Calculated properties

product complex of the gas-phase ligand exchange Ru(C2H5)Cp(CO)2 + AlH3 → RuHCp(CO)2 + AlH2(C2H5), spin multiplicity 1 | ωB97X-D3(BJ) | entropy change from the isolated reactants at 298 K and 1 bar -142.2 J/(mol K) | bond length d_Ru–Al of the additional bond between the two reacting species 2.92 Å | Ru-Al Mayer bond order (extra bond between the reactants) 0.22 | q_Hirshfeld (first reactant fragment) 0.18 e
post-reaction complex for the gas-phase ligand metathesis TaI₅ + Al(C₂H₅)₃ → Ta(C₂H₅)I₄ + Al(C₂H₅)₂I, spin multiplicity 1 | ωB97X-D3(BJ) | entropy change from the isolated reactants at 298 K and 1 bar -195.7 J/(mol K) | bond length d_I–Al of the additional bond between the two reacting species 2.64 Å | I-Al Mayer bond order (extra bond between the reactants) 0.61 | q_Hirshfeld (first reactant fragment) 0.17 e
reactant complex of the gas-phase reaction Hf(CH3O)3Cp + SiH3OH → Hf(OSiH3)(CH3O)2Cp + CH3OH, singlet; second reactant: a molecular model of a lone silanol, in its smallest model; surface modeled: silica | ωB97X-D3(BJ) | entropy change from the isolated reactants at 298 K and 1 bar -207.5 J/(mol K) | bond length d_O–Si of the additional bond between the two reacting species 1.92 Å | O-Si Mayer bond order (extra bond between the reactants) 0.54 | q_Hirshfeld (first reactant fragment) 0.09 e
the reactant complex of the gas-phase reaction MoOF4 + Si(NH2)(OSiH3)3 → MoO(NH2)F3 + SiF(OSiH3)3, singlet; second reactant: a molecular model of an amino group on oxide; surface modeled: silicon oxynitride | ωB97X-D3(BJ) | entropy change from the isolated reactants at 298 K and 1 bar -189.0 J/(mol K) | q_Hirshfeld (first reactant fragment) -0.08 e
the product complex of the gas-phase reaction Si(CH3)2(N(CH3)2)2 + cyclo[NHSiH2NHSiH2] → Si(CH3)2(N(CH3)2)(cyclo[NSiH2NHSiH2]) + HN(CH3)2, singlet; second reactant: a molecular model of a silazane ring of two Si; surface modeled: silicon nitride | ωB97X-D3(BJ) (remark: a structure keeps a stray imaginary mode) | entropy change from the isolated reactants at 298 K and 1 bar -190.4 J/(mol K)
intermediate in the gas-phase ligand-exchange reaction Hf(CH₃O)₄ + BH₃ → HfH(CH₃O)₃ + BH₂OCH₃, 2S+1 = 1, both reactant-side and product-side bonds present | ωB97X-D3(BJ) | entropy change from the isolated reactants at 298 K and 1 bar -154.4 J/(mol K) | bond length d_Hf–B of the additional bond between the two reacting species 2.42 Å | Hf-B Mayer bond order (extra bond between the reactants) 0.30 | bond length d_Hf–H of the additional bond between the two reacting species 2.30 Å | Hf-H Mayer bond order (extra bond between the reactants) 0.17 | q_Hirshfeld (first reactant fragment) 0.17 e
post-reactive complex for NH₃ + SiF(OSiH₃)₃ → HF + Si(NH₂)(OSiH₃)₃ (gas phase), singlet; second reactant: a molecular model of a fluoride; surface modeled: silica | ωB97X-D3(BJ) | entropy change from the isolated reactants at 298 K and 1 bar -138.7 J/(mol K) | q_Hirshfeld (first reactant fragment) 0.15 e
an intermediate of the gas-phase insertion ZrF4 + SiH2 → Zr(SiH2F)F3, singlet, with both the old and the new bonds | ωB97X-D3(BJ) | entropy change from the isolated reactants at 298 K and 1 bar -135.7 J/(mol K) | q_Hirshfeld (first reactant fragment) -0.11 e
the reactant complex of the gas-phase silylation AlF3 + SiHCl3 → Al(SiCl3)F2 + HF, singlet | ωB97X-D3(BJ) | entropy change from the isolated reactants at 298 K and 1 bar -140.7 J/(mol K) | bond length d_Al–Cl of the additional bond between the two reacting species 2.41 Å | Al-Cl Mayer bond order (extra bond between the reactants) 0.44 | q_Hirshfeld (first reactant fragment) -0.29 e
reactant complex of the gas-phase abstraction Ir(MeCp)(chd) + OH → Ir(cyclo[CH2CHCHCHCHCH])(MeCp) + H2O, doublet; chd: 1,3-cyclohexadiene | ωB97X-D3(BJ) | entropy change from the isolated reactants at 298 K and 1 bar -137.7 J/(mol K) | bond length d_Ir–O of the additional bond between the two reacting species 1.95 Å | Ir-O Mayer bond order (extra bond between the reactants) 0.91 | q_Hirshfeld (first reactant fragment) 0.24 e | summed atomic spin populations Σρ_spin of the reactant 1 fragment 0.83
gas-phase adduct of TaI₅ with CH₃OH preceding protonolysis to Ta(CH₃O)I₄ and HI, spin multiplicity 1 | ωB97X-D3(BJ) | entropy change from the isolated reactants at 298 K and 1 bar -151.6 J/(mol K) | q_Hirshfeld (first reactant fragment) -0.19 e
the product complex of the gas-phase ligand exchange InCl3 + BH3 → InHCl2 + BH2Cl, singlet | ωB97X-D3(BJ) | entropy change from the isolated reactants at 298 K and 1 bar -138.9 J/(mol K) | bond length d_Cl–B of the additional bond between the two reacting species 1.96 Å | Cl-B Mayer bond order (extra bond between the reactants) 0.79 | q_Hirshfeld (first reactant fragment) 0.20 e
reactant complex of the gas-phase reaction Hf(CH3O)(MeCp)2(CH3) + C6H5OH → Hf(OC6H5)(MeCp)2(CH3) + CH3OH, singlet; second reactant: a molecular model of a phenolic hydroxyl; surface modeled: an oxidised carbon mask, or a resist | ωB97X-D3(BJ) | entropy change from the isolated reactants at 298 K and 1 bar -186.7 J/(mol K) | q_Hirshfeld (first reactant fragment) 0.08 e
the reactant complex of the gas-phase oxidative addition Ir(acac)(CO) + H2 → IrH2(acac)(CO), singlet; acac: acetylacetonate | ωB97X-D3(BJ) | entropy change from the isolated reactants at 298 K and 1 bar -74.9 J/(mol K) | q_Hirshfeld (first reactant fragment) 0.02 e
post-reactive complex for MoOF₄ + Si(NH₂)₃ → MoF₄ + Si(O)(NH₂)₃ (gas phase), doublet; second reactant: a molecular model of a K centre, which is a threefold Si with an unpaired electron; surface modeled: silicon nitride | ωB97X-D3(BJ) | entropy change from the isolated reactants at 298 K and 1 bar -183.9 J/(mol K) | bond length d_Mo–N of the additional bond between the two reacting species 2.28 Å | Mo-N Mayer bond order (extra bond between the reactants) 0.50 | q_Hirshfeld (first reactant fragment) -0.48 e | summed atomic spin populations Σρ_spin of the reactant 1 fragment 0.98
pre-reaction complex of the gas-phase ligand exchange SiHCl₃ + AlI₃ → SiCl₃I + AlHI₂, spin multiplicity 1 | ωB97X-D3(BJ) | entropy change from the isolated reactants at 298 K and 1 bar -155.0 J/(mol K) | bond length d_Cl–Al of the additional bond between the two reacting species 2.48 Å | Cl-Al Mayer bond order (extra bond between the reactants) 0.42 | q_Hirshfeld (first reactant fragment) 0.20 e